{"compound": "InMg2AgSe4", "space_group": "Cm, no. 8", "method": "r²SCAN+rVV10 and r²SCAN", "longitudinal e_max [C m⁻²]": 0.60, "longitudinal piezoelectric d constant maximised over direction [pC/N]": 12.8, "largest shear piezoelectric strain coefficient [pC/N]": 18.1, "magnitude of d_h [pC/N]": 3.4, "longitudinal g_max [mV m/N]": 135, "max. thickness-mode k² [%]": 5.2}
{"compound": "InBiS", "space_group": "C2/m, no. 12", "method": "r²SCAN+rVV10 and r²SCAN", "Fröhlich coupling constant α for electrons": 0.226, "polaronic binding energy of a conduction electron [meV]": 6.8, "polaronic electron mass [m₀]": 0.15, "hole Fröhlich coupling constant": 0.431, "stabilisation energy of the hole polaron [meV]": 13, "m* (hole polaron) [m₀]": 0.31}
{"compound": "Y3ScS6", "space_group": "R-3", "system": "at 600 K", "method": "r2SCAN", "upper cut-off frequency enclosing 50% of the integrated spectral thermal conductivity κ(ω) [cm-1]": 46, "upper cut-off frequency enclosing 90% of the integrated spectral thermal conductivity κ(ω) [cm-1]": 113}
{"compound": "SnAu2CaS4", "space_group": "I222, no. 23", "method": "HSE06+SOC", "intrinsic σ/τ at 900 K [×10¹⁸ per Ω m s]": 4.6e-05}